Simulation summary

CuNb3O8 (No. 12), (111)-oriented surface by HSE06, as a correction to r2SCAN+rVV10 (remark: a learned potential puts a cut that couldn't be used 0.19 J/m² lower) => IP (HSE06) 6.81 eV, hybrid-functional (HSE06) electron affinity at the most stable facet 5.05 eV
GdB (No. 63) by r2SCAN+rVV10 => site magnetic moment (max.) 7.17 μ_B, spontaneous magnetization 0.00 T, Fermi-level spin polarization magnitude 0.00 %, energy advantage of parallel spin alignment over the best alternative arrangement -28 meV per magnetic atom
AgP3Se6 (C2) by r2SCAN+D4 => density 4.65 g/cm3, E_hull (compound itself excluded from the hull) 15 meV/atom
Na2HgTe2 (No. 72), atoms: as cut by G0W0 from r2SCAN => calculated G0W0 band gap 1.57 eV
BaTm2Te4 (No. 62) by DFT (r2SCAN) (remark: 4f levels left out) => calculated band gap Eg 1.1 eV
La2Mg2GeO7 (No. 113) by DFT (r2SCAN) => density 4.93 g/cm3, E_hull (compound itself excluded from the hull) 101 meV/atom, E_coh 5.91 eV/atom
BaInBi (No. 62) by r2SCAN+rVV10 => total magnetic moment per atom 0.0 μB per atom
Na6Mo10O33 (No. 2) by r2SCAN0 => calculated band gap Eg 5.6 eV
Ac2InTe (No. 123) by DFT (r2SCAN) => density 7.40 g/cm3, E_hull (compound itself excluded from the hull) 79 meV/atom, E_coh 4.06 eV/atom, DOS(EF) 0.80 per eV per atom
HfGeSe (No. 129) by r2SCAN+rVV10 => total magnetic moment per atom 0.0 μB per atom
UB12 (No. 225) by r2SCAN+rVV10 => total magnetic moment per atom 0.0 μB per atom
C2ONSF (No. 29), (301)-oriented surface by r2SCAN+rVV10 => γ_surf 0.1 J/m^2
Hf4Zn2O (No. 12), (001)-oriented surface by DFT (r2SCAN) => γ_surf 1.9 J/m^2
Mg2ZnO3 (Immm) by QSGW with the vertex => quasiparticle band gap from QSGW including vertex corrections 6.50 eV, minimum vertical gap Eg,dir at the vertex-corrected QSGW level 7.14 eV
Lu2Mn2O7 (No. 227), (211)-oriented surface by DFT (r2SCAN) => γ_surf 2.0 J/m^2
SrNi5As3 (Cmcm), compare: elements by DFT (LDA) => volume V calculated within the local density approximation (LDA) 14.20 Å3/atom, LDA formation energy -0.589 eV/atom